Simulation summary

## monoclinic Sn₃Al₂Y₂ (C2/m, No. 12)
PBEsol, quasi-harmonic to first order results
mean linear thermal expansion at 300 K by PBEsol: 14.3 10⁻⁶/K
mean linear thermal expansion from 300 to 1000 K by PBEsol: 14.9 10⁻⁶/K
mean Grüneisen parameter at 300 K by PBEsol: 1.63
thermal pressure coefficient at 300 K by PBEsol: 2.69 MPa/K